α-cristobalite SiO2(101) with 4.9 Si-H per nm², O atom (in HO2; bonded to H and O) of reacted O2 (turned into HO2 (with H from the slab, on Si)), coverage 0.61 per nm² | HSE06 ΔSCF on r2SCAN+rVV10 geometries (remark: its lab check passed, but had no case like this; other products may be lower; less sure, as electrons probably drifted into a level that the hole pulls down) | core-level O 1s binding energy (from the vacuum level of the adsorbate-free surface, calibrated to one measured line) 539.81 eV | core-level O 1s binding-energy shift (relative to the substrate's own line) 2.18 eV